Formula & Symmetry & System & Functional & Remark & Result \\
\hline
AuAl$_2$ & Fm$\bar{3}$m, No. 225 & aluminum interstitial & RPBE & not checked against measurements & effective formation energy (stoichiometric crystal at 300 °C) 1.41 eV \\
4H-SiC & P6$_3$mc, No. 186 & complex of a missing carbon atom and substitutional fluorine on the carbon site, 4H polytype, charge 0, spin 1/2, on the quasi-cubic site of C and the quasi-cubic site of C, about C1 symmetry, nucleus: Si with 3 C at 1.83 to 1.86 Å, with the most spin & r2SCAN on HSE06 geometries & the isotropic part lacks core polarization & isotropic ²⁹Si hyperfine coupling a -367 MHz; axial ²⁹Si hyperfine coupling b (A∥ = a + 2b) -61.8 MHz \\
amorphous multicomponent oxide with In, Ga and Zn cations in a mole ratio of 4:1:1 & - & O atom (bonded to 2 In and 2 Zn; 2.98 Å from the defect) at interstitial H (charge -1; as a hydroxyl; nearest metals Zn at 2.3 Å, In at 2.5 Å, In at 2.6 Å, In at 2.6 Å and In at 2.8 Å) & HSE06 on r2SCAN geometries & such values missed their lab check; a learned potential made the glass; it may ionize in a larger cell; metals trap two of the electrons, and in HSE06 such forms are almost never as stable as charge +1 & quadrupole coupling C_Q of ¹⁷O 2.08 MHz \\
Si–O bond cleavage in Si(OSiH$_3$)F$_2$-OSiH$_3$ (SiO$_2$ cluster model) by acetic acid in aqueous solution & - & 3 extra explicit H2O, [etchant] = 1 M, associative pathway & r2SCAN-D4/SMD//B3LYP-D4 & this method missed its lab check & Gibbs energy barrier at 25 °C (largest rise from the reactants or any minimum reached first) 77.9 kJ/mol; log10 of the Eyring rate per bond in s⁻¹ (25 °C, 1 mol/L of etchant) -0.9 \\
Mo3/Ru(0001) & - & most stable cluster geometry obtained, surface reaction not included & r2SCAN+rVV10 & this method missed its lab check & binding energy per atom against isolated adatoms (positive if bound) -0.02 eV; energy to detach one atom as an isolated adatom 0.15 eV; energy per atom relative to the bulk metal 0.96 eV; binding energy per atom against free atoms (positive if bound) 5.03 eV \\
cubic Y2O3 & Ia-3 & Li on Y's site, on the 8a site with 6 O neighbours at a mean 2.28 Å & DD-RSH-CAM & - & zero phonon line (electron capture at charge -1) 4.48 eV; relaxation energy (electron capture at charge -1) 1.41 eV; mean phonon energy (electron capture at charge -1) 50 meV; lower bound on the Huang Rhys factor (electron capture at charge -1) 28.0; classical barrier to nonradiative capture (electron capture at charge -1) 1.67 eV; emission peak if radiative (electron capture at charge -1) 3.07 eV \\
wurtzite GaN alloyed with La at 8.33% of the cation sites & - & stress-free, Ga$_{44}$La$_4$N$_{48}$ SQS supercell, one configuration & r2SCAN+rVV10 & not checked against measurements & electromechanical coupling kt² 2.2 % \\
delta-WC & - & - & rev-vdW-DF2 & not checked against measurements & harmonic free energy of formation at 200 °C -0.225 eV/atom; harmonic free energy of formation at 300 °C -0.223 eV/atom; harmonic free energy of formation at 400 °C -0.220 eV/atom \\
low-density amorphous InGaZnO$_4$ (5.53 g/cm³) & - & O atom (bonded to 2 In, 1 Ga and 1 Zn; 2.98 Å from the defect) at an O vacancy holding two H (charge 0; as two H on metals; the missing O was bonded to 1 In and 2 Ga; nearest metals Ga at 1.6 Å, In at 2.2 Å, Ga at 2.5 Å, Zn at 2.9 Å and Ga at 3.6 Å) & HSE06 on r2SCAN geometries & such values missed their lab check; a learned potential made the glass & quadrupole coupling C_Q of ¹⁷O 3.34 MHz \\
TiAs & P6$_3$/mmc, No. 194 & relaxed using the r2SCAN functional & r2SCAN with spin–orbit coupling + Boltzmann transport with a constant mean free path & not checked against measurements & transverse orbital magnetoresistance Δρ/ρ (averaged over three axes, with field times mean free path at 100 T nm) 2.8 %; transverse orbital magnetoresistance Δρ/ρ (averaged over three axes, with field times mean free path at 1000 T nm) 67 %; longitudinal orbital magnetoresistance Δρ/ρ (averaged over three axes, with field times mean free path at 100 T nm) 1.3 %; longitudinal orbital magnetoresistance Δρ/ρ (averaged over three axes, with field times mean free path at 1000 T nm) 18 % \\
B1 YSb & - & - & r2SCAN + Boltzmann transport with electron-phonon scattering & this method missed its lab check on Hall coefficients for a constant mean free path; without dispersion, so weakly bound layers or chains may lie too far apart; may not be converged & ordinary weak-field Hall coefficient at 295 K (negative if electron-like) 2.29 ×10⁻¹⁰ m³/C; phonon-limited Hall mobility at 295 K 9.0 cm²/(V s) \\
wurtzite AlN carrying Be on the cation sublattice at 2.08% site occupancy and O on the anion sublattice at 2.08% site occupancy & - & unstressed, one Al$_{47}$BeN$_{47}$O SQS, uniform polarity inversion across the flat-layer hexagonal state & r2SCAN & the same calculation in r2SCAN+rVV10 missed its lab check; real films switch at far lower fields & intrinsic coercive field from the path's steepest slope (forward) 32.4 MV/cm; intrinsic coercive field from the path's steepest slope (backward) 32.5 MV/cm \\